Calculated properties

| compound | case | method | remark | result |
|---|---|---|---|---|
| amorphous Al2O3 with 7.2 OH/nm² | reaction O-H* + Mo(PhEt)2 → O-Mo(PhEt)(PhEt·H)* (Mo(PhEt)2 = bis(ethylbenzene)molybdenum) at a full inhibitor layer of acetic acid (bound by AcOH + OH* → C2H3O2* + H2O; 5.4 per nm²), A = 1.11 nm² per cell | r2SCAN+rVV10 | an unconfirmed saddle; one patch of a glass that a learned potential made; the reference layer relaxed to a lower form; the slab has a lower form | Bader net atomic charge of the reacting O at the saddle point -1.44 e; Bader net atomic charge of the reacting H at the saddle point 0.37 e; Bader net atomic charge of the reacting Mo at the saddle point 1.42 e; Bader net atomic charge of the reacting C at the saddle point -0.15 e |
| α-cristobalite SiO2(101) with 4.9 single silanols per nm² | reaction O-SiMe3* + AlMe2(OiPr) → O-AlMe(OiPr)* + SiMe4 (inhibitor's displacement; following O-H* + SiMe3(NMe2) → O-SiMe3* + HNMe2; the grafted Si is bonded to one O of the surface), 1.63 nm² cell | r2SCAN+rVV10 | - | Bader net atomic charge on the reacting O atom, transition state -1.68 e; Bader net atomic charge on the reacting Si atom, transition state 2.80 e; Bader net atomic charge on the reacting Al atom, transition state 2.48 e; Bader net atomic charge on the reacting C atom, transition state -0.73 e |
| amorphous HfO2 with 6.7 OH/nm² | reaction OH* + CF3C2H4SH → C3H4F3S* + H2O, A = 1.19 nm² per cell | r2SCAN+rVV10 | one patch of a glass that a learned potential made | Bader net atomic charge of the reacting O at the saddle point -1.22 e; Bader net atomic charge of the reacting S at the saddle point -0.47 e; Bader net atomic charge of the reacting H at the saddle point 0.46 e |